Simulation summary

| compound | symmetry | method | result | measured |
|---|---|---|---|---|
| Ca6NiMn2N6 | R-3 | r²SCAN+rVV10 | ρ 3.73 g cm⁻³; ΔE vs. competing phases 146 meV per atom; atomization energy per atom 4.47 eV/atom | - |
| orthorhombic CoBr2 | No. 58 | r²SCAN+U+rVV10 | ρ 5.07 g cm⁻³; ΔE vs. competing phases 61 meV per atom | CoBr2 (hexagonal, P-3m1): density = 4.909 g/cm³ (298 K) |